monoclinic V<sub>5</sub>Zn<sub>2</sub>Ga<sub>2</sub> [No. 12] by r2SCAN meta-GGA => V<sub>zz</sub> at the Zn nucleus -5.55 ×10²¹ V/m², EFG asymmetry (Zn) 0.02, magnitude of C<sub>Q</sub>(Zn) 16.4 MHz, highest Zn NQR frequency 4.91 MHz, V<sub>zz</sub> at the Ga nucleus 2.81 ×10²¹ V/m², EFG asymmetry (Ga) 0.05
tetragonal Y<sub>2</sub>Ru<sub>5</sub>InSi<sub>2</sub> [No. 127] by r2SCAN meta-GGA => V<sub>zz</sub> at the Y nucleus 8.89 ×10²¹ V/m², EFG asymmetry (Y) 0.71, V<sub>zz</sub> at the In nucleus 6.21 ×10²¹ V/m², EFG asymmetry (In) 0.00, magnitude of C<sub>Q</sub>(In) 116 MHz, highest In NQR frequency 19.3 MHz
orthorhombic BaNpS<sub>3</sub> [No. 62] by r²SCAN+rVV10 => V<sub>zz</sub> at the Ba nucleus -4.52 ×10²¹ V/m², EFG asymmetry (Ba) 0.18, magnitude of C<sub>Q</sub>(Ba) 25.8 MHz, highest Ba NQR frequency 13.0 MHz
hexagonal KTaSe<sub>3</sub> [No. 186] by r²SCAN+rVV10 => V<sub>zz</sub> at the K nucleus 0.80 ×10²¹ V/m², EFG asymmetry (K) 0.00, magnitude of C<sub>Q</sub>(K) 1.17 MHz, highest K NQR frequency 0.584 MHz, V<sub>zz</sub> at the Ta nucleus -9.38 ×10²¹ V/m², EFG asymmetry (Ta) 0.00